{"compound": "lone Co ad-atom directly on GaN(10-10), with no layer in between", "method": "transition-state theory on HSE06//r2SCAN+rVV10 with r2SCAN+rVV10's prefactor", "remark": "the same calculation in r2SCAN+rVV10 missed its lab check on barriers; functionals disagree on its spin", "hopping rate per path in the second easiest direction at 25 °C [s⁻¹]": 5.7e-12, "hopping rate per path in the second easiest direction at 100 °C [s⁻¹]": 3.7e-07, "hopping rate per path in the second easiest direction at 250 °C [s⁻¹]": 0.11, "hopping rate per path in the second easiest direction at 400 °C [s⁻¹]": 120}
{"compound": "AlRe2", "space_group": "I4/mmm", "system": "stoichiometric composition", "method": "RPBE + transition-state theory with r2SCAN vibrations", "remark": "the same calculation in r2SCAN missed its lab check on diffusion in compounds; a lower path may exist", "Ea of the formula-unit net-transport diffusivity (not tracer) at 300 °C, ∥ c [eV]": 6.92, "log10[Df.u. (cm² s⁻¹)] for net mass transport, not tracer diffusion, at 100 °C, ∥ c": -90.8, "log10[Df.u. (cm² s⁻¹)] for net mass transport, not tracer diffusion, at 300 °C, ∥ c": -58.1, "log10[Df.u. (cm² s⁻¹)] for net mass transport, not tracer diffusion, at 400 °C, ∥ c": -49.1}
{"compound": "wurtzite AlN", "space_group": "P63mc", "system": "substitutional Ge impurity at the N site (Ge(N)), charge 0, spin 1/2, about C1 symmetry, nucleus: Ge with 4 Al at 2.24 to 2.28 Å, part of the defect and with the most spin", "method": "r2SCAN on HSE06 geometries", "remark": "the isotropic part lacks core polarization", "isotropic component of the germanium-73 hyperfine tensor [MHz]": 16.4, "anisotropic ⁷³Ge hyperfine coupling constant b (A∥ = a + 2b) [MHz]": -32.2}
{"compound": "beta-Si3N4", "space_group": "P63/m", "system": "P on N's site, 6h N site, neutral, P relaxed off the site, 1e20 defects/cm³, averaged over directions", "method": "PBEsol (partly with r2SCAN force constants) + T-matrix and Boltzmann transport", "remark": "the same calculation in r2SCAN missed its lab check; may not be converged in the phonon mesh; this method makes the pure crystal's conductivity far too high", "increase in thermal resistivity at 300 K [m K/kW]": 5.7}
{"compound": "pristine Cu(111)", "system": "F atom (bonded to Al, and to Cu of the surface) of intact adsorbed AlMe2F, 1.14 nm⁻² coverage", "method": "r2SCAN ΔSCF on r2SCAN+rVV10 geometries", "remark": "its lab check passed, but had no case like this", "F 1s binding energy (referenced to the Fermi level, calibrated to one measured line) [eV]": 684.19}
{"compound": "amorphous oxide with a metal composition of In:Ga:Zn = 4:2:3", "system": "Ga atom (bonded to 4 O; 3.96 Å from the defect) at an O vacancy (charge +2; the missing O was bonded to 2 In, 1 Ga and 1 Zn; nearest metals Ga at 2.1 Å, In at 2.4 Å, In at 2.5 Å, Zn at 2.7 Å and In at 3.0 Å)", "method": "HSE06 on r2SCAN geometries", "remark": "such values missed their lab check; a learned potential made the glass", "⁷¹Ga quadrupolar coupling constant C_Q [MHz]": 16.3}
{"compound": "surface reaction MoO2Cl2(ads) + SiCl3(ads) → MoO2Cl(ads) + SiCl4(ads) on Si-terminated tetragonal MoSi2(112)", "method": "harmonic transition-state theory on optB88-vdW//rev-vdW-DF2", "remark": "the same calculation in rev-vdW-DF2 missed its lab check on barriers; the surface itself rearranges; further bonds break past the saddle", "log₁₀(k_−1/s⁻¹), reverse step, per site with θ = 1 for each reacting adsorbate, T = 300 °C": 1.7}
{"compound": "reactant-side complex (gas-phase protolysis, SnCl2 + HCOOH → Sn(HCOO)Cl + HCl)", "system": "spin singlet", "method": "PBE0-D3(BJ)//ωB97X-D3(BJ)", "remark": "not checked against measurements", "H − H(separated reactants) at 298 K [kJ/mol]": -81.0}
{"compound": "a-TiO2 slab with 4.1 surface OH per nm²", "system": "reaction O-[C3H9Si]* + Ti(NMe2)4 → O-Ti(NMe2)3* + [C3H9Si]NMe2 (Ti(NMe2)4 = tetrakis(dimethylamido)titanium) at a full inhibitor layer of (dimethylamino)trimethylsilane (bound by SiMe3(NMe2) + H* → SiC3H9* + C2H7N; 3.4 per nm²), less one molecule per cell,, surface cell area 1.46 nm²", "method": "r2SCAN+rVV10", "remark": "one patch of a glass that a learned potential made", "net Bader charge of the reacting O atom at the TS [e]": -1.38, "net Bader charge of the reacting Si atom at the TS [e]": 2.98, "net Bader charge of the reacting Ti atom at the TS [e]": 2.11, "net Bader charge of the reacting N atom at the TS [e]": -1.33}
{"compound": "rutile TiO2 with 2 Al for Ti and 1 O vacancy in 16 formula units", "system": "lowest arrangement found, (110) film clamped to the lattice of RuO2, space group Cm, the ideal rutile cell's axes a ≤ b, single domain at 0 K and fixed strain", "method": "PBEsol", "remark": "the same calculation in r2SCAN+rVV10 missed its lab check; the rutile cell can't hold a distortion that may lower it; for one orientation of the dopants; the cell is polar, so this may be a frozen ferroelectric's response; undoped rutile TiO2 comes out much too soft", "isotropic average of the static dielectric tensor": 70.7, "static out-of-plane permittivity": 62.8, "static dielectric constant ε0 in the a direction": 65.2, "static permittivity in the b direction": 65.2, "static permittivity εc": 81.6}
{"compound": "4H-SiC", "space_group": "P63mc", "system": "complex of H at an interstitial site and a substitutional N impurity at the C site (H(i)–N(C)), 4H polytype, charge +1, spin 1/2, on the quasi-cubic site of C, about Cs symmetry, nucleus: C with 4 Si at 1.87 to 1.90 Å, 2.32 Å from the atom with the most spin, mean of 2 alike", "method": "DD-PBE0 on HSE06 geometries", "remark": "this charge is never the stable one", "¹³C isotropic hyperfine parameter a_iso [MHz]": 16.2, "dipolar ¹³C hyperfine coupling constant T (A∥ = a_iso + 2T) [MHz]": 4.69, "net spin within the atom's Voronoi cell [electrons]": 0.042}
{"compound": "the gas-phase reaction AlMe2(hmds) → AlMe2 + hmds", "system": "hmds: bis(trimethylsilyl)amido", "method": "a collision-limit estimate on r2SCAN-D4//PBE0-D3(BJ)", "remark": "not checked against measurements", "upper bound on log10(k∞/s⁻¹) at 200 °C": -28.5, "upper bound on log10(k∞/s⁻¹) at 300 °C": -19.9, "upper bound on log10(k∞/s⁻¹) at 400 °C": -14.0}
{"compound": "Sc-terminated ScSi(010) slab with O substituted at one Sc site 4.8 Å below the surface", "system": "axes c < a < b, O relaxes off the site", "method": "r2SCAN+rVV10 on rescaled rev-vdW-DF2 geometries", "remark": "the same calculation in rev-vdW-DF2 missed its lab check on pure metals", "reaction energy for substituting O for Sc, consuming H2O(g) and releasing H2(g) and Sc(s) [eV]": 2.32}
{"compound": "O(2×1)/Mo(110) with threefold-hollow adsorption at θ_O = 0.5", "system": "C atom (bonded to 3 H and Ga; one of 2 alike) of intact adsorbed GaMe3, 0.89 nm⁻² coverage", "method": "r2SCAN+rVV10", "remark": "at best metastable, as a reacted form is lower", "bond distance R(C–H) [Å]": 1.09, "bond distance R(C–Ga) [Å]": 1.95, "perpendicular height above the outermost heavy atom of the adsorbate-free substrate [Å]": 2.8}
{"compound": "[TiO(C2H3O2)(OH)3(H2O)]²⁻ in aqueous solution", "system": "octahedral, singlet, ligand bound by 1 carboxyl O; ligand, in any protonation state: acetate", "method": "ωB97M-V/SMD//B3LYP-D4 with 12 explicit outer waters", "intrinsic atomic orbital charge summed over the explicit outer waters [e]": -0.56}
{"compound": "elementary step CHCHCHCHCH* → CHCHCCHCH* + H* on the Si-terminated (011) surface of PtSi (axes b < a < c)", "method": "harmonic transition-state theory on optB88-vdW//rev-vdW-DF2", "remark": "the same calculation in rev-vdW-DF2 missed its lab check on barriers", "200 °C forward rate constant, log10(k/s⁻¹)": 3.9, "300 °C forward rate constant, log10(k/s⁻¹)": 5.4, "400 °C forward rate constant, log10(k/s⁻¹)": 6.5, "log₁₀(k_−1/s⁻¹), reverse step, per site with θ = 1 for each reacting adsorbate, T = 300 °C": 5.6}